Computed values

compound & space group & system & functional & surface energy γ [J m⁻²] \\
\hline
tetragonal Be$_2$La$_2$GeO$_7$ & P$\bar{4}$2$_1$m & (201) face & r²SCAN & 1.12 \\